Simulation summary

[transition-state theory on r²SCAN+rVV10 (no better than guessing on published processes)] bare Cu(111) versus methylated amorphous SiO2 (a model of SiOCH), with 2.8 Si-CH3 and 1.4 OH per nm², initial uptake of bis(cyclopentadienyl)cobalt after the inhibitor acetylacetone (enol) (100 Pa; a full layer wherever it stays), under 10 Pa of precursor (remark: this method missed its lab check on sticking probabilities; first steps on ideal surfaces, not a film's selectivity; one patch of a glass that a learned potential made; the limits are for a further step that takes 1 s or no time; the slab may have a lower form; this approach missed its lab check on selectivity; uptake on Cu(111) is rough): lower bound on the orders of magnitude by which uptake is faster on Cu(111) than on SiOCH at 250 °C = -3.1, lower bound on the orders of magnitude by which uptake is faster on Cu(111) than on SiOCH at 350 °C = -3.4, upper estimate of log10 of the uptake rate on Cu(111) relative to SiOCH at 250 °C = -0.7, upper estimate of log10 of the uptake rate on Cu(111) relative to SiOCH at 350 °C = -0.5